Computed values

SevenNet-l3i5 (machine-learned potential) run on GaBAsSb in P3m1 (remark: doubtful: the cell is unstable against strain in DFT) finished: second-order elastic constant C44 = 12.55 GPa
PBE+D4 run on body-centered cubic sodium finished: second-order elastic constant C44 = 6.37 GPa, ν_VRH = 0.338; vs measured: C44 4.2 GPa (bcc), Poisson's ratio 0.32 (bcc, polycrystal, derived from measured elastic moduli)
DFT (PBE) run on CsCl-type HfRu finished: second-order elastic constant C44 = 78.18 GPa, ν_VRH = 0.294, longitudinal sound speed in the polycrystalline material = 4.941 km s⁻¹, speed of sound (shear waves, polycrystal) = 2.668 km s⁻¹, θ_D from the mean sound velocity = 343.6 K
PBE+D3(BJ) run on Ba3ZnP2S in P4/mmm, no. 123 finished: second-order elastic constant C44 = -11.86 GPa
SevenNet-l3i5 (machine-learned potential) run on Hf2CN in P4/mmm, no. 123, keeping the Ti2CN lattice finished: second-order elastic constant C44 = 164.1 GPa
MACE-MPA-0 (machine-learned potential) run on BaSrPb2O6 in P4/mmm, no. 123 finished: second-order elastic constant C44 = 38.47 GPa, ν_VRH = 0.287, longitudinal sound speed in the polycrystalline material = 4.810 km s⁻¹, speed of sound (shear waves, polycrystal) = 2.628 km s⁻¹, θ_D from the mean sound velocity = 345.6 K
SevenNet-0 (machine-learned potential) run on Mg6ZnS7 in R-3m, no. 166 finished: second-order elastic constant C44 = 29.38 GPa, ν_VRH = 0.304, longitudinal sound speed in the polycrystalline material = 6.301 km s⁻¹, speed of sound (shear waves, polycrystal) = 3.344 km s⁻¹, θ_D from the mean sound velocity = 427.4 K
PET-OMAD-S (machine-learned potential) run on Hf2CB in R-3m, no. 166 finished: second-order elastic constant C44 = 158.3 GPa, ν_VRH = 0.246, longitudinal sound speed in the polycrystalline material = 5.459 km s⁻¹, speed of sound (shear waves, polycrystal) = 3.170 km s⁻¹, θ_D from the mean sound velocity = 445.5 K
PET-MAD-S 1.6 (machine-learned potential) run on CdZnS2 in P-4m2, no. 115, keeping the CdZnSe2 lattice finished: second-order elastic constant C44 = 30.57 GPa, ν_VRH = 0.214, longitudinal sound speed in the polycrystalline material = 4.077 km s⁻¹, speed of sound (shear waves, polycrystal) = 2.458 km s⁻¹, θ_D from the mean sound velocity = 274.4 K
PET-OMat-S (machine-learned potential) run on Fe5Co3Mn2 in P4/mmm, no. 123 finished: second-order elastic constant C44 = 119.3 GPa, ν_VRH = 0.308, longitudinal sound speed in the polycrystalline material = 6.087 km s⁻¹, speed of sound (shear waves, polycrystal) = 3.208 km s⁻¹, θ_D from the mean sound velocity = 475.5 K
PET-OMAD-S (machine-learned potential) run on Sc3In2N5 in I4/mmm, no. 139 finished: second-order elastic constant C44 = 120.3 GPa
PET-OMAD-S+D3(BJ) (machine-learned potential) run on BiSbSe3 in R3m, no. 160 finished: second-order elastic constant C44 = 42.66 GPa, ν_VRH = 0.286
PET-OMat-S (machine-learned potential) run on HfRuN2 in P-3m1 finished: second-order elastic constant C44 = 120.2 GPa, ν_VRH = 0.342, longitudinal sound speed in the polycrystalline material = 5.487 km s⁻¹, speed of sound (shear waves, polycrystal) = 2.688 km s⁻¹, θ_D from the mean sound velocity = 401.8 K
PET-MAD-S 1.6 (machine-learned potential) run on MgCdSn2O6 in R3, no. 146 finished: second-order elastic constant C44 = 54.30 GPa
DFT (LDA) run on rock-salt VC in Fm-3m finished: second-order elastic constant C44 = 203.6 GPa, ν_VRH = 0.222, longitudinal sound speed in the polycrystalline material = 10.42 km s⁻¹, speed of sound (shear waves, polycrystal) = 6.231 km s⁻¹, θ_D from the mean sound velocity = 1004 K; vs measured: Poisson's ratio 0.22 (298 K)
optB88-vdW run on Sr in Im-3m finished: second-order elastic constant C44 = 14.90 GPa, ν_VRH = 0.259; vs measured: Sr (α (A1), Fm-3m): Poisson's ratio 0.28 (298 K)